Crystal, Space group, Case, Method, Result, measured
W2Ru5Ir intermetallic, #38, -, r²SCAN, lattice parameter a 4.346 Å; b-axis length 5.476 Å; unit-cell parameter c 9.479 Å; crystal density 15.68 g/cc; mean nearest-neighbour distance 2.681 Å, -
calcium cobalt fluoride (CaCoF5), #12, "biaxial ε_∥ = -1%, (001) plane", r²SCAN, lattice parameter a 7.486 Å; b-axis length 8.134 Å; unit-cell parameter c 7.486 Å; crystal density 3.225 g/cc; mean nearest-neighbour distance 1.930 Å; minimum first-shell distance around Co 1.832 Å, -
hexagonal lithium antimonide, #194, "biaxial ε_∥ = +3.6%, (0001) plane", GGA-PBEsol, lattice parameter a 4.810 Å; unit-cell parameter c 8.250 Å; crystal density 2.865 g/cc; mean nearest-neighbour distance 2.737 Å; minimum first-shell distance around Sb 2.776 Å; longest Sb bond length in the first coordination shell 3.087 Å, "unstrained Li3Sb (α, D0_18, P63/mmc): a = 4.701, c = 8.309 Å; unstrained Li3Sb (α, Na3As type, P63/mmc): density = 2.98 g/cm³ (X-ray density)"
C8H6I4, #2, at a pressure of 4.5 GPa, r2SCAN+D3(BJ), lattice parameter a 4.037 Å; b-axis length 7.328 Å; unit-cell parameter c 8.811 Å; crystal density 4.101 g/cc; mean nearest-neighbour distance 1.383 Å; minimum first-shell distance around H 1.080 Å, -
HfTi3O8, Cm, -, r²SCAN, lattice parameter a 10.54 Å; b-axis length 3.845 Å; unit-cell parameter c 7.657 Å; crystal density 5.164 g/cc; mean nearest-neighbour distance 1.943 Å; β (conventional cell) 111.1 °, -
magnesium vanadium oxide (MgV2O4), #63, ferromagnetically ordered, r²SCAN, lattice parameter a 2.831 Å; b-axis length 9.597 Å; unit-cell parameter c 9.848 Å; crystal density 4.722 g/cc; mean nearest-neighbour distance 1.991 Å, "MgV2O4 (magnesiocoulsonite, Fd-3m): density = 4.31 g/cm³"
Ti2Rh4NiPd intermetallic, #65, -, GGA-PBEsol, lattice parameter a 7.367 Å; b-axis length 7.669 Å; unit-cell parameter c 3.808 Å; crystal density 10.38 g/cc; mean nearest-neighbour distance 2.611 Å, -
Ni5Ag3In4, P3m1, -, r²SCAN, lattice parameter a 4.394 Å; unit-cell parameter c 11.09 Å; crystal density 9.642 g/cc; mean nearest-neighbour distance 2.642 Å; minimum first-shell distance around Ag 2.618 Å; longest Ag bond length in the first coordination shell 3.269 Å, -